Computed values

formula  space group  system  theory  remark  result
Os on Zr(0001) in pseudomorphic registry  -  -  r2SCAN+rVV10  this method missed its lab check on wetting; the slab's magnetism may be an artefact  film growth energy per atom for ML 1 with unstrained bulk metal as the reference (negative sign = wetting) 0.95 eV; film growth energy per atom for monolayer 2, referenced to the relaxed bulk metal 1.99 eV; film growth energy per atom for monolayer 3, referenced to the relaxed bulk metal 1.29 eV; areal energy cost of depositing the first monolayer from the bulk metal (negative if favorable) 1.68 J/m^2; Eb per atom at 1 ML vs. free atoms (positive = bound) 7.61 eV; E_buried − E_overlayer per film atom, for the first monolayer under the top substrate layer -0.79 eV
α-cristobalite SiO₂(101) surface with 4.9 single silanol groups per nm²  -  C atom (in C7H9O2Si; bonded to 2 C and Si) of the adsorbed product of the step O-SiPh(OMe)2* + H2O → O-SiPh(OH)(OMe)* + MeOH (earlier: SiPh(OMe)3 binds at O-H and loses OMe as MeOH), surface coverage 0.61 nm⁻²  r2SCAN ΔSCF on r2SCAN+rVV10 geometries  not checked against measurements; the product may have lower forms  core-level C 1s binding-energy shift (relative to C bonded to 2 C and Si in gaseous SiPh(OMe)3) 0.12 eV; initial-state part of the C 1s shift (relative to C bonded to 2 C and Si in gaseous SiPh(OMe)3) 0.61 eV; final-state (screening) part of the C 1s shift (relative to C bonded to 2 C and Si in gaseous SiPh(OMe)3) -0.49 eV
single Mn atom adsorbed on Cu(111)  -  -  DFT-PBEsol  the same calculation in r2SCAN+rVV10 missed its lab check on barriers  hopping diffusion barrier E_hop along the lowest-barrier direction 0.030 eV
aqueous oxidation of the Si-P bond of SiH2(OH)-PH2 (a cluster model of phosphorus-doped silicon) by peracetic acid  -  3 extra explicit H2O, [etchant] = 1 M, multistep oxidation, not the lowest path found  r2SCAN-D4/SMD//B3LYP-D4  this method missed its lab check  ΔG‡ at 25 °C (maximum rise in G from the reactants or any prior minimum) 46.7 kJ mol⁻¹
antipolar orthorhombic (Pbca) Hf0.5Zr0.5O2 with Ge on 6.25% of the cation sites and uncompensated vacancies on 1.56% of the O sites  -  stress-free, one quasi-random Hf15Zr15Ge2O63 cell  DFT-r2SCAN  not checked against measurements  smallest of the three pseudocubic lattice parameters 5.023 Å; intermediate pseudo-cubic cell parameter 5.082 Å; length of the longest pseudocubic cell edge 5.240 Å
a shorted capacitor of wurtzite AlN (0001) between Pt(111) electrodes  -  16 cation planes thick, fcc Pt strained to fit the film, abrupt single-domain model, planes counted from the interface that the polarization points away from  r2SCAN+rVV10  not checked against measurements; an electrode reconstructed  local cation–anion polar displacement normal to the interface at cation plane 1 0.51 Å; local cation–anion polar displacement normal to the interface at cation plane 2 0.59 Å; local cation–anion polar displacement normal to the interface at cation plane 3 0.59 Å; local cation–anion polar displacement normal to the interface at cation plane 4 0.59 Å; local cation–anion polar displacement normal to the interface at cation plane 5 0.59 Å; local cation–anion polar displacement normal to the interface at cation plane 6 0.59 Å
atomic S on free-standing single-layer MoS₂  -  coverage of 0.72 nm⁻²  HSE06-D3//r2SCAN+rVV10  not checked against measurements  energy of adsorption, negative when adsorption is favorable -2.08 eV
RuAl  Pm-3m  Co migration by the vacancy mechanism, on Ru's site, paired with a vacancy of Ru  DFT-r2SCAN  not checked against measurements; an upper bound; activation energies built on it missed their lab check  3D migration barrier 2.14 eV; highest saddle-point energy for solute jumps, relative to the most stable solute–vacancy pair 1.82 eV
gaseous COBr  -  name: bromooxocarbon  binary-encounter-Bethe (BEB) theory on Hartree-Fock orbitals with an ωB97M-V threshold  not checked against measurements  maximum total electron ionization cross section σ_max 6.48 Å²; electron ionization (EI) cross-section peak energy 75 eV
beta-Si3N4  P63/m  C on N's site next to a vacancy of N, in its lowest form at each charge  DD-r2SCAN  not checked against measurements  (2+/0) charge transition level above the VBM 1.62 eV; pressure coefficient of ε(+2/0) − EV -25 meV/GPa; d[EC − ε(+2/0)]/dP 39 meV/GPa
the gas-phase reaction Al(C2H5)2(dmap) → Al(C2H5)(dmap) + C2H5  -  dmap: 1-dimethylamino-2-propoxide  CCSD(T)//PBE0-D3(BJ)  not checked against measurements  reaction enthalpy ΔrH at T = 298 K 337.4 kJ mol⁻¹
3C-silicon carbide  -  Ta at the C position (Ta_C), q = +1, Ta displaced from the lattice site after relaxation  r2SCAN + T-matrix  not checked against measurements; the defect's scattering is probably a little low; a weak resonance can come from the cell's size  resonance frequency for phonon scattering 3.5 THz
polar orthorhombic (Pca21) Hf0.5Zr0.5O2 with Gd on 6.25% of the cation sites and compensating vacancies on 1.56% of the O sites  -  (001) film at 0% biaxial strain, one quasi-random Hf15Zr15Gd2O63 cell, single domain, axis 1 the long one and 3 along the polarization as counted from fluorite  DFT (LDA)  not checked against measurements  piezoelectric coefficient e33 -1.60 C/m2; piezoelectric coefficient e31 -0.96 C/m2; piezoelectric coefficient e32 -1.50 C/m2; piezoelectric coefficient e15 -0.11 C/m2; piezoelectric coefficient e24 0.72 C/m2
unmodified HfO₂(1̄11) in the monoclinic phase  -  ordered monolayer of the thiol C18H38S (R-SH → RS* + H*, R = octadecyl, H* on a surface anion)  BEEF-vdW on rev-vdW-DF2 geometries  this kind of calculation missed its lab check; at one density or more, protons moved, so the layer isn't quite the equation's product  most favorable packing density by energy per molecule (2.29 or 4.58) 2.29 molecules/nm²
dissociation of adsorbed AlHCl into AlCl* and H* on Al-terminated Al₃Ta(110)  -  -  RPBE//rev-vdW-DF2  this method puts whole depositions too far uphill  ΔEr (each adsorbed species calculated separately) 0.64 eV
InGaZnO₄ in a low-density amorphous state at 5.53 g/cm³  -  O atom (bonded to 2 In and 2 Zn; 2.51 Å from the defect) at an O vacancy holding two H (charge +2; as one H on metal and a hydroxyl; the missing O was bonded to 2 In and 2 Zn; nearest metals In at 1.9 Å, In at 2.1 Å, Zn at 2.4 Å, Zn at 3.1 Å and Ga at 3.6 Å)  HSE06 on r2SCAN geometries  such values missed their lab check; a learned potential made the glass  ¹⁷O C_Q -2.47 MHz